Cd₃ZnS₃Te (space group P3m1, trigonal) / PET-OMAD-S+D3(BJ) (machine-learned potential) / mean atomic volume: 24.6 Å^3/atom
Cs₃RbAg₂PAs (space group Pm, monoclinic) / HSE06 / mean atomic volume: 35.8 Å^3/atom